Simulation summary

Q: What does r²SCAN+rVV10 on rescaled r²SCAN geometries give for interstitial B in RuO2 (P42/mnm) (under 1 bar each of B2H6 and H2, if no compound forms) (remark: not checked against measurements; run without spin, though r2SCAN would give the crystal moments; beyond the dilute limit, so only a formal value)?
A: The log10 of the solubility in B atoms per host atom (100 °C) is 33.7, the log10 of the solubility in B atoms per host atom (400 °C) is 20.8 and the log10 of the solubility in B atoms per host atom (800 °C) is 14.9.